According to RPBE//r²SCAN+rVV10, the etch step (*O)Si(CH3)3 + HF(g) + H2O(g) → *OH + H2O(g) + SiF(CH3)3(g) (HF breaking the last Si-O back bond, with H2O as the proton's relay) on TMS-capped α-cristobalite SiO$_{2}$(101) (2.4 OTMS/nm², 2.4 OH/nm²) (surface area of 1.63 nm² per cell) (remark: r2SCAN+rVV10 missed its lab check on barriers) has an E$_{a}$ from the adsorbed state of 1.76 eV, a transition state energy with respect to the separated reactants of 1.27 eV and a reverse barrier from the adsorbed products of 2.78 eV.

According to HSE06-D3(BJ)//r²SCAN+rVV10, the etch step (*Ge)2GeBr2 → the surface without it + GeBr2(g) (GeBr2 leaving; once the site has reacted with 1 Br2) on Ge(100)-(2×1), with one Br on each dimer atom (1.28 nm² cell) (remark: r2SCAN+rVV10 missed its lab check on barriers; a lower path may exist; includes the strain of a crowded layer; one ligand starts as a bridge to another atom; other bonds change too) has an E$_{act}$ of 0.67 eV, a reverse barrier from the adsorbed products of 0.36 eV and an overall activation energy (maximum energy rise from any state to any later state, desorption included) of 0.82 eV.

At the rev-vdW-DF2//r²SCAN+rVV10 level, the etch step (*Si)2(*SiI)SiI → the surface without it + SiI2(g) (SiI2 leaving, with its neighbour's I) on Si(100)-(2×1), with one I on each dimer atom (1.18 nm² cell) (remark: r2SCAN+rVV10 missed its lab check on barriers; for the first to leave a perfect terrace; includes the strain of a crowded layer; the saddle may be that of another motion) shows a kinetic barrier of 3.65 eV.